o-HfO2 in Pca21, (N_O–Si_Hf) defect complex, charge +3, at a 3-fold site of O, C1 symmetry by HSE06 at r2SCAN's lattice => mean distance from N to 2 O neighbours (for the defect's N) 1.440 Å, mean distance from Si to 2 O neighbours (for the defect's Si) 1.699 Å